Task: estimate the r2SCAN result for Mg substituting for Ni at the Σ3 (112)[11̄0] symmetric tilt grain boundary in CsCl-type NiAl (1.24 solute atoms per nm²).
Answer: d_min(Mg-Ni) 2.44 Å, d_min(Mg-Al) 2.58 Å and dilation normal to the GB plane relative to the clean GB 0.05 Å